Simulation summary

r²SCAN run on TiPd6Au5 [No. 65] finished: imaginary part of the interband dielectric function at 0.5 eV = 66, imaginary part of the interband dielectric function at 0.75 eV = 48, imaginary part of the interband dielectric function at 1 eV = 40, imaginary part of the interband dielectric function at 1.25 eV = 40, imaginary part of the interband dielectric function at 1.5 eV = 43, imaginary part of the interband dielectric function at 2 eV = 28
r²SCAN run on SrPd3O4 [No. 223] finished: position of the reflectivity dip = 560 nm, reflectance at the local minimum of the reflection spectrum = 31 %
r²SCAN run on ZnMnGa4S8 [No. 81] finished: electric field gradient (EFG) V_zz at zinc nuclei = 1.42 ×10²¹ V/m², EFG asymmetry parameter η at the Zn site = 0.00, absolute value of the nuclear quadrupole coupling constant of zinc = 4.19 MHz, highest nuclear quadrupole resonance frequency of zinc = 1.26 MHz, electric field gradient (EFG) V_zz at manganese nuclei = 1.24 ×10²¹ V/m², EFG asymmetry parameter η at the Mn site = 0.01
r²SCAN run on Li6Zr2O7 [No. 15] finished: electron effective mass perpendicular to the bc plane = 0.67 m_e, electron mass parallel to the b-axis = 1.2 m_e, m_e*[001] = 1.6 m_e